{"formula": "AgCuHgGeTe₄", "sg": "I4̄", "case": "neutral vacant Ag site, supercell size: 32 atoms, reference: pure elements", "xc": "mBEEF", "remark": "doubtful: it includes the strain energy of another functional's geometry", "E_form [eV]": 0.7}